1. non-crystalline Ga2O3, Ga atom (bonded to 5 O; 2.88 Å from the defect) at an O vacancy holding one H (charge +1; as H on metal; the missing O was bonded to 3 Ga; nearest metals Ga at 1.8 Å, Ga at 2.0 Å, Ga at 2.9 Å, Ga at 3.0 Å and Ga at 3.4 Å): HSE06 on r²SCAN geometries (remark: such values missed their lab check; a learned potential made the glass) ⁷¹Ga QCC (C_Q) 14.0 MHz
2. bare ruthenium(0001), reaction Ru(chd)(CO)3 → Ru(chd)(CO)3* (between the inhibitors; Ru(chd)(CO)3 = tricarbonyl(1,3-cyclohexadiene)ruthenium) at a full inhibitor layer of (dimethylamino)trimethylsilane (bound by SiMe3(NMe2) → SiC5H14N* + ½ H2; 1.9 per nm²), slab cell with a surface area of 1.57 nm²: r²SCAN+rVV10 (remark: not checked against measurements; the inhibitors move aside, over an unknown barrier) ΔEr for forming the adsorbed products from the non-interacting reactants -3.18 eV
3. MeOH adsorbed on Si0.5Ge0.5(100)-(2×1), with one H on each dimer atom, coverage 0.82 per nm², intact: r²SCAN+rVV10 (remark: one random arrangement of the alloy) surface deformation energy 0.01 eV, ΔE_def of the adsorbate 0.00 eV, interaction energy between the distorted adsorbate and distorted surface -0.32 eV, nonlocal correlation contribution to the adsorption energy (dispersion) -0.16 eV, adsorption-induced change in zero-point energy 0.02 eV, highest normal-mode wavenumber of the adsorbate in the harmonic approximation 3737 cm^-1
4. removal of one hydrogen atom from an isolated TaH2F3 molecule to leave TaHF3: PBE0-D3(BJ)//ωB97X-D3(BJ) (remark: not checked against measurements) bond dissociation energy at 0 K 2.73 eV